Calculated properties

[HSE06] hexagonal boron nitride, C_N-C_B associate, at the measured lattice, charge -1, spin 1/2, about C2v symmetry, nucleus: B with 3 N at 1.42 to 1.45 Å, 4.35 Å from the atom with the most spin, mean of 2 alike (remark: in a test radical the isotropic part was over 25% off the all-electron value): isotropic hyperfine parameter a for ¹¹B = 1.17 MHz, A_dip(¹¹B) (A∥ = A_iso + 2A_dip) = 1.17 MHz